First-principles data

formula  case  theory  remark  result
a-InZnO (In:Zn = 2:1)  In atom (with a share of the trapped electrons; neighbours O at 2.08, 2.18, 2.24 and 2.50 Å; nearest metal In at 2.88 Å; 1.33 Å from the defect) at an O vacancy (charge 0; the missing O was bonded to 3 In; nearest metals In at 1.3 Å, In at 1.7 Å, In at 3.4 Å, Zn at 3.5 Å and In at 3.5 Å)  LAK on r2SCAN geometries  such values missed their lab check, which had only other elements; a learned potential made the glass; the structure isn't a minimum in HSE06; it may ionize in a larger cell; includes a lasting rearrangement of the glass  quadrupole coupling constant C_Q of ¹¹⁵In -262 MHz; EFG asymmetry parameter η 0.37
a-InZnO (In:Zn = 5:1)  In atom (bonded to 5 O at 2.09 to 2.25 Å), quenched sample no. 6, free of defects  LAK on r2SCAN geometries  such values missed their lab check, which had only other elements; a learned potential made the glass  quadrupole coupling constant C_Q of ¹¹⁵In 246 MHz
a-In–Ga–Zn–O with cation ratio In:Ga:Zn = 3:2:1  In atom (bonded to 5 O; to 6 O without the defect; 2.19 Å from the defect) at an O vacancy with one H 2.8 Å away (charge -1; as H on metal; the missing O was bonded to 4 In; the metals nearest to the vacant site are In at 1.7 Å, In at 2.0 Å, In at 2.2 Å, In at 2.4 Å and Ga at 3.4 Å)  HSE06 on r2SCAN geometries  such values missed their lab check, which had only other elements; a learned potential made the glass; it may ionize in a larger cell; metals trap two of the electrons, and in HSE06 such forms are almost never as stable as charge +1  quadrupole coupling constant C_Q of ¹¹⁵In 343 MHz
a-InGaO (In:Ga = 1:1)  In atom (bonded to 7 O; 2.66 Å from the defect) at interstitial H (charge +1; as a hydroxyl; nearest metals Ga at 2.4 Å, Ga at 2.5 Å, In at 2.6 Å, In at 2.6 Å and In at 2.7 Å)  LAK on r2SCAN geometries  such values missed their lab check, which had only other elements; a learned potential made the glass; the sign means little, as η is near 1  quadrupole coupling constant C_Q of ¹¹⁵In -96 MHz
a-InGaO (In:Ga = 3:1)  In atom (bonded to 5 O at 2.05 to 2.14 Å), quenched sample no. 8, free of defects  LAK on r2SCAN geometries  such values missed their lab check, which had only other elements; a learned potential made the glass  quadrupole coupling constant C_Q of ¹¹⁵In -99 MHz
a-In–Ga–Zn–O with cation ratio In:Ga:Zn = 10:1:1  In atom (bonded to 6 O; 3.71 Å from the defect) at an O vacancy holding two H (charge 0; as two H on metals; the missing O was bonded to 2 In and 1 Ga; nearest metals In at 1.8 Å, In at 2.1 Å, Ga at 2.9 Å, In at 3.2 Å and In at 3.5 Å)  HSE06 on r2SCAN geometries  such values missed their lab check, which had only other elements; a learned potential made the glass  quadrupole coupling constant C_Q of ¹¹⁵In -266 MHz
amorphous In2O3  In atom (bonded to 5 O at 2.08 to 2.20 Å), defect-free, quenched sample 6  r2SCAN with semicore states  such values missed their lab check, which had only other elements; a learned potential made the glass  quadrupole coupling constant C_Q of ¹¹⁵In 284 MHz
amorphous In-Ga oxide (In:Ga = 1:2)  In atom (bonded to 6 O at 2.11 to 2.28 Å), defect-free, quenched sample 6  LAK on r2SCAN geometries  such values missed their lab check, which had only other elements; a learned potential made the glass  quadrupole coupling constant C_Q of ¹¹⁵In 181 MHz